{"compound": "β-Si3N4(0001) with 6.0 NH2 and 6.0 NH per nm²", "system": "etch step (*N)2SnF2 + HF(g) + H2O(g) → (*N)SnF3···*NH + H2O(g) (HF adding across the Sn-N back bond, with H2O as the proton's relay; once the site has reacted with 1 HF; Sn in place of the reacting Si atom; the site also has a dative bond to *NH2), 1.50 nm² cell", "method": "r2SCAN+rVV10", "remark": "not checked against measurements; a proton is already shared or passed in the adsorbed state", "energy of co-adsorption of both molecules prior to reaction (exothermic negative) [eV]": -1.54}
{"compound": "low-cristobalite SiO2(101) carrying 4.9 single silanol (≡Si–OH) sites per nm²", "system": "etch step (*O)SiF3 + HF(g) + H2O(g) → *OH + H2O(g) + SiF4(g) (HF breaking the last Si-O back bond, with H2O as the proton's relay), 1.63 nm² cell", "method": "RPBE//r2SCAN+rVV10", "remark": "not checked against measurements", "energy of co-adsorption of both molecules prior to reaction (exothermic negative) [eV]": -0.74, "reaction energy from separated reactants to separated products [eV]": -0.26, "ΔE (separated reactants → adsorbed products) [eV]": -0.59, "ΔE for desorbing both volatile reaction products [eV]": 0.33}
{"compound": "Ge(111) surface with each topmost Ge atom bonded to one H atom", "system": "etch step (*Ge)3Ge(OH) + H2O(g) + NH3(g) → (*Ge)2Ge(OH)2 + *GeH + NH3(g) (H2O breaking the Ge-Ge back bond, with NH3 as the proton's relay), 1.25 nm² cell", "method": "r2SCAN+rVV10", "remark": "not checked against measurements", "energy of co-adsorption of both molecules prior to reaction (exothermic negative) [eV]": -0.92, "reaction energy from separated reactants to separated products [eV]": 0.67, "ΔE_rxn (separated reactants → separated products, best site found) [eV]": 0.60, "ΔE (separated reactants → adsorbed products) [eV]": 0.45, "desorption energy of the gas-phase product [eV]": 0.22}